We ran VASP (PBEsol, Makov-Payne) on fourfold vacancy beside Al and Mg in polar HfO2 at Δμ(O) = −2 eV and found that its thermal depth of the first trapped electron is 0.641 eV, its vertical trap depth of the first electron is 1.71 eV and its effective correlation energy U_eff is 0.148 eV.